DFT results

| Crystal | Case | Functional | Remark | Distance from the Bi solute to the nearest Ru atom [Å] | Distance from the Bi solute to the nearest Mo atom [Å] | Bader charge of the Bi solute [e] | Atomic volume of the Bi solute (Voronoi) [Å³] |
|---|---|---|---|---|---|---|---|
| Bi segregated to the coincidence interface between Mo(110) and Ru(0001) | minimum-energy site, one solute / 1.05 nm², 15:16 surface supercell match, θ = 24.7°, Ru strains 3% and 0.9% | DFT-r2SCAN | an idealized interface, with no sites tried inside the Ru | 2.57 | 2.78 | -0.18 | 17.6 |